Calculated properties

crystal & system & method & remark & initial-state O 1s binding-energy shift (relative to its element's mean in the defect-free film) [eV] & initial-state O 1s binding-energy shift (relative to the same atom without the defect) [eV] \\
\hline
InGaZnO$_{4}$ (amorphous, low density, 4.75 g/cm³) & O atom (bonded to 2 In, 1 Ga and 1 Zn; 2.57 Å from the defect) at an O vacancy holding one H (charge +1; as H on metal; the missing O was bonded to 1 In, 1 Ga and 2 Zn; nearest metals Zn at 1.7 Å, Zn at 1.9 Å, Ga at 2.2 Å, In at 2.5 Å and Zn at 3.1 Å) & r²SCAN & not checked against measurements; a learned potential made the glass; without the cell's charged background, about 0.2 eV higher per unit of positive charge; with the core hole its sign may differ & -0.15 & 0.10 \\